1. amorphous SiO2 with 4.1 OH per nm², band of the O-H stretch of hydrogen-bonded OH bonded to Si (one mode per cell) at the reacting site before the step O-H* + O-HfI3* → (O)2HfI2* + HI (earlier: HfI4 binds at O-H and loses I as HI), 1.5 nm² cell: rev-vdW-DF2 (remark: one small patch, and a learned potential made the glass) average length of the stretching bonds 0.987 angstrom